Computed values

compound & space group & theory & result \\
\hline
LiMnF4 (lithium manganese fluoride) & P2_1/c, no. 14 & r2SCAN+U & magnetic polarization J 0.71 T \\
intermetallic Y5Ga3 & P6_3/mcm, no. 193 & DFT-r2SCAN & magnetic polarization J 0.049 T; spin polarisation P(EF) -1 % \\
Rb2MgZn3F12 (rubidium magnesium zinc fluoride) & R-3m, no. 166 & DFT-r2SCAN & magnetic polarization J 0.088 T; spin polarisation P(EF) -100 % \\
intermetallic Y4CoAg3 & P4/mmm, no. 123 & DFT-r2SCAN & magnetic polarization J 0.059 T; spin polarisation P(EF) -2 % \\
Co(AsF3)2(AsF6)2 & P21/c & r2SCAN+U+rVV10 & magnetic polarization J 0.11 T \\
CeRuH5 (cerium ruthenium hydride) & Immm, no. 71 & DFT-r2SCAN & magnetic polarization J 0.015 T; spin polarisation P(EF) -1 % \\
K3ScCr2S6 (potassium scandium chromium sulfide) & C2/m, no. 12 & DFT-r2SCAN & magnetic polarization J 0.27 T \\
C22H22N4NiO4 & P-1 & r2SCAN+rVV10 & magnetic polarization J 0.045 T \\
CsPtF6 (cesium platinum fluoride) & R-3m, no. 166 & DFT-r2SCAN & magnetic polarization J 0.078 T; spin polarisation P(EF) -100 % \\
TiV2Se4S2 & P3m1, no. 156 & r2SCAN+rVV10 & magnetic polarization J 0.12 T; spin polarisation P(EF) 7 % \\
Pd14PtSe (palladium platinum selenide) & Amm2, no. 38 & DFT-r2SCAN & magnetic polarization J 0.20 T; spin polarisation P(EF) -49 % \\
Tl2MnBr4Cl & P4/mmm, no. 123 & r2SCAN+U+rVV10 & magnetic polarization J 0.19 T; spin polarisation P(EF) 100 % \\